amorphous In-Ga-Zn oxide (In:Ga:Zn = 4:1:1), Ga atom (bonded to 4 O; 3.94 Å from the defect) at an O vacancy (charge +2; the missing O was bonded to 3 In; nearest metals In at 2.3 Å, In at 2.4 Å, In at 2.8 Å, In at 3.6 Å and In at 3.6 Å) by HSE06 on r²SCAN geometries (remark: such values missed their lab check; a learned potential made the glass; includes a lasting rearrangement of the glass) -> C_Q (e²qQ/h) of ⁷¹Ga 17.2 MHz
amorphous Ga-Zn oxide (Ga:Zn = 5:1), Ga atom (with a share of the trapped electrons; neighbours O at 1.90, 1.90 and 1.95 Å; nearest metal Ga at 2.56 Å; 1.46 Å from the defect) at an O vacancy with one H 2.9 Å away (charge -1; as H on metal; the missing O was bonded to 3 Ga; the metals nearest to the vacant site are Ga at 1.5 Å, Ga at 1.6 Å, Ga at 2.1 Å, Ga at 3.1 Å and Ga at 3.5 Å) by r2SCAN (remark: such values missed their lab check; a learned potential made the glass; metals trap two of the electrons) -> C_Q (e²qQ/h) of ⁷¹Ga -14.5 MHz, EFG asymmetry parameter η 0.75
amorphous multicomponent oxide with In, Ga and Zn cations in a mole ratio of 1:2:1, Ga atom (bonded to 4 O at 1.82 to 1.89 Å) (the highest in coupling of 3 such), non-defective cell, melt-quench realization 6 by r²SCAN with semicore states (remark: such values missed their lab check; a learned potential made the glass) -> C_Q (e²qQ/h) of ⁷¹Ga 26.5 MHz
amorphous In-Ga oxide (In:Ga = 1:5), Ga atom (neighbours O at 1.90, 1.90, 1.95 and 2.05 Å; H at 1.66 Å; nearest metal Ga at 2.86 Å; 1.66 Å from the defect) at an O vacancy holding two H (charge 0; as two H on metals; the missing O was bonded to 3 Ga; nearest metals Ga at 2.0 Å, Ga at 2.1 Å, Ga at 2.5 Å, Ga at 3.4 Å and In at 3.5 Å) by HSE06 on r²SCAN geometries (remark: such values missed their lab check; a learned potential made the glass; the sign means little, as η is near 1) -> C_Q (e²qQ/h) of ⁷¹Ga 10.8 MHz, EFG asymmetry parameter η 0.98
amorphous multicomponent oxide with In, Ga and Zn cations in a mole ratio of 1:4:1, Ga atom (with a share of the trapped electrons; neighbours O at 1.88, 1.94, 1.96 and 2.03 Å; nearest metal Ga at 2.57 Å; 4.29 Å from the defect) at interstitial H (charge -1; as a hydroxyl; nearest metals Ga at 2.4 Å, In at 2.4 Å, Ga at 2.5 Å, Zn at 2.6 Å and Ga at 2.7 Å) by HSE06 on r²SCAN geometries (remark: such values missed their lab check; a learned potential made the glass; metals trap two of the electrons, and in HSE06 such forms are almost never as stable as charge +1) -> C_Q (e²qQ/h) of ⁷¹Ga 10.2 MHz, EFG asymmetry parameter η 0.42
amorphous indium gallium oxide with an atomic In:Ga ratio of 1:2, Ga atom (bonded to 5 O at 1.86 to 2.34 Å), non-defective cell, melt-quench realization 6 by r²SCAN with semicore states (remark: such values missed their lab check; a learned potential made the glass) -> C_Q (e²qQ/h) of ⁷¹Ga -12.8 MHz
amorphous Ga-Zn oxide (Ga:Zn = 2:1), Ga atom (bonded to 4 O at 1.82 to 1.99 Å), defect-free, quenched sample 4 by LAK on r²SCAN geometries (remark: such values missed their lab check; a learned potential made the glass) -> C_Q (e²qQ/h) of ⁷¹Ga 26.1 MHz
amorphous indium gallium oxide with an atomic In:Ga ratio of 1:1, Ga atom (bonded to 4 O; 3.87 Å from the defect) at interstitial H (charge -1; as H on metal; nearest metals Ga at 1.8 Å, In at 1.9 Å, In at 3.0 Å, In at 3.6 Å and In at 3.7 Å) by LAK on r²SCAN geometries (remark: such values missed their lab check; a learned potential made the glass; usually not the lowest form at this charge; includes a lasting rearrangement of the glass) -> C_Q (e²qQ/h) of ⁷¹Ga 25.5 MHz
amorphous In-Ga-Zn oxide (In:Ga:Zn = 2:3:1), Ga atom (bonded to 4 O at 1.83 to 1.89 Å) (the higher in coupling of 2 such), defect-free, quenched sample 7 by r²SCAN with semicore states (remark: such values missed their lab check; a learned potential made the glass) -> C_Q (e²qQ/h) of ⁷¹Ga 22.4 MHz
amorphous multicomponent oxide with In, Ga and Zn cations in a mole ratio of 3:2:1, Ga atom (bonded to 5 O at 1.87 to 2.01 Å), non-defective cell, melt-quench realization 8 by r²SCAN with semicore states (remark: such values missed their lab check; a learned potential made the glass) -> C_Q (e²qQ/h) of ⁷¹Ga -8.2 MHz
amorphous gallium zinc oxide with an atomic Ga:Zn ratio of 1:1, Ga atom (bonded to 5 O; 3.73 Å from the defect) at an O vacancy (charge 0; the missing O was bonded to 1 Ga and 2 Zn; nearest metals Ga at 1.5 Å, Zn at 1.6 Å, Zn at 1.7 Å, Zn at 3.5 Å and Zn at 3.6 Å) by HSE06 on r²SCAN geometries (remark: such values missed their lab check; a learned potential made the glass) -> C_Q (e²qQ/h) of ⁷¹Ga 23.8 MHz
Ga2O3 in the amorphous state, Ga atom (bonded to 4 O; 3.63 Å from the defect) at an O vacancy (charge 0; the missing O was bonded to 2 Ga; nearest metals Ga at 1.4 Å, Ga at 1.6 Å, Ga at 2.7 Å, Ga at 3.6 Å and Ga at 3.6 Å) by r2SCAN (remark: such values missed their lab check; a learned potential made the glass) -> C_Q (e²qQ/h) of ⁷¹Ga -12.1 MHz, EFG asymmetry parameter η 0.72